First-principles data

According to ωB97M-V/SMD//B3LYP-D4 with no outer waters, the aqueous conversion of [VO(C6H5O2)(OH)(H2O)2]⁺ (distorted octahedral, singlet, ligand bound by 1 phenolic O and 1 phenolic OH, protonated at coordinated phenolic O) to [VO(C6H5O2)(OH)(H2O)3]⁺ (octahedral, singlet, ligand bound by 1 phenolic O, protonated at phenolic O) (balanced by liquid water; ligand, in any protonation state: catecholate) (remark: not checked against measurements) has a standard Gibbs energy change (ΔG°, 25 °C) of 13.4 kJ/mol.
According to r²SCAN, an O vacancy with 2 N replacing 2 neighboring O near the a-SiO2/a-InGaZnO4 interface (model 2) (0.5 Å into the amorphous InGaZnO4 from interface 2) (remark: one site in one model; a metastable level in HSE06; the glass itself may hold the carrier; the defect moves or rebonds away from this site; includes a wider rearrangement of the stack; an unsure charge correction; the same calculation in HSE06 missed its lab check) has a (+4/+3) charge transition level above the a-InGaZnO4 VBM of 0.87 eV, a (+3/+2) charge transition level above the a-InGaZnO4 VBM of 0.69 eV and a (+2/+1) charge transition level above the a-InGaZnO4 VBM of 1.34 eV.
According to optB88-vdW//rev-vdW-DF2, splitting of chemisorbed CNH2 into adsorbed CNH and a hydrogen adatom on Si-terminated TaSi2(10-12) (remark: not checked against measurements; the surface itself rearranges) has an energy change of the surface reaction, each species adsorbed on its own of -0.22 eV.
According to B3LYP-D4/C-PCM, the second transition state in the aqueous cleavage of the Si-Ge bond of SiH2F-GeH3 (a cluster model of SiGe) by F⁻ (3 further explicit waters, etchant at 1 mol/L, associative path; at this point: Si-O forms) has a r(Si–Ge_leaving) of 2.534 Å, an abs(ν_imag) of 56 1/cm, a forming Si–O bond distance of 2.436 Å and an attack angle relative to the bond to the leaving group of 87 deg.
At the r²SCAN on r²SCAN+rVV10 geometries level, a C atom (in C6H18HfN3; bonded to 3 H and N; C-N 1.45 Å; one of 5 alike) of the adsorbed product of the step Hf(NMe2)4 → Hf(NMe2)3* + NMe2* on adsorbate-free Ru(0001) (coverage 0.99 per nm²) (remark: the product may have lower forms) shows a Q_Bader of C (ground state) of 0.36 e and a spread of the C 1s initial-state shifts across like atoms (highest minus lowest) of 0.10 eV.
According to LAK on r²SCAN geometries, an O atom (bonded to 2 In and 2 Zn; 2.63 Å from the defect) at an O vacancy holding two H (charge 0; as two H on metals; the missing O was bonded to 4 In; nearest metals In at 2.1 Å, In at 2.2 Å, In at 2.2 Å, In at 2.3 Å and Zn at 3.5 Å) in In-Zn-O in the amorphous phase (In:Zn at. ratio 1:1) (remark: such values missed their lab check; a learned potential made the glass) has a ¹⁷O quadrupole coupling C_Q (eQV_zz/h) of -1.55 MHz.
According to LAK on r²SCAN geometries, an O atom (bonded to 1 In and 2 Ga; 3.46 Å from the defect) at an O vacancy holding one H (charge -1; as H on metal; the missing O was bonded to 2 In and 1 Ga; nearest metals Ga at 2.1 Å, Ga at 2.3 Å, In at 2.6 Å, In at 2.8 Å and In at 3.5 Å) in amorphous InGaZnO4 (remark: such values missed their lab check; a learned potential made the glass; it may ionize in a larger cell; metals trap two of the electrons, and in HSE06 such forms are almost never as stable as charge +1) has a ¹⁷O quadrupole coupling C_Q (eQV_zz/h) of 4.21 MHz.
According to r²SCAN+rVV10, polar orthorhombic (Pca21) HfO2 with Ti on 6.25% of the cation sites ((001) film at -1% biaxial strain, one quasi-random Hf30Ti2O64 cell, uniform polarization reversal with the polar and spacer layers swapping roles) has a transition-state volume per cation of 32.43 Å^3 and a calculated bandgap (at the transition state) of 3.56 eV.